MACE-MPA-0+D3(BJ) (machine-learned potential) run on Tl3Ga3SeS2Te3 (space group P1) finished: enthalpy of formation = -0.29 eV per atom
MACE-MPA-0 (machine-learned potential) run on Zn2Cd2SeTe3 (space group C2) (remark: without LO-TO splitting) finished: ω_max(Γ) = 183 cm-1
DFT-LDA run on Ga2BP3 (space group I-4m2, No. 119) finished: hole effective mass (harmonic mean over directions) = 0.232 m_e
GGA-PBEsol run on Ba4Pd4TeSe3 (space group Imm2, No. 44) finished: theoretical energy band gap = 0.00 eV
r²SCAN run on CaMg2La (space group Fm-3m) finished: electron-phonon interaction constant lambda = 0.534, electronic MFP λ_e (T = 300 K) = 3.753 nm
GGA-PBEsol run on TlO3Cl (space group R3m, No. 160) finished: static dielectric constant = 16.8
HSE run on Mo3S5Te (space group P3m1) finished: D(E) averaged from about 0.2 eV below to about 0.2 eV above E_F = 0.217 states/eV per atom
r²SCAN run on CoIrGe2Si2 (space group R-3m, No. 166) finished: c-axis resistivity–mean free path product = 21.37 10⁻¹⁶ Ω m²
HSE run on Ba2AgCuSb2 (space group P-6m2) finished: theoretical energy band gap = 0.46 eV
r²SCAN run on SnPtS3Se (space group C2/m) finished: lowest zone-centre optic mode frequency (negative when imaginary) = 72.34 cm-1, average κ_L at 300 K = 12.76 W/m·K, average lattice thermal conductivity of the isotopically pure crystal at 300 K = 13.08 W/m·K
GGA-PBEsol run on Sc2ZrMg (space group Pmm2) finished: Poisson's ratio from the Hill-averaged bulk and shear moduli = 0.286, isotropic aggregate V_P = 5.150 km/s, polycrystalline transverse sound velocity = 2.820 km/s, Debye temperature Θ_D from the average sound velocity = 330.7 K
DFT-LDA run on In2AlPSb2 (space group I-4m2, No. 119) finished: average volume per atom = 28.8 Å³ per atom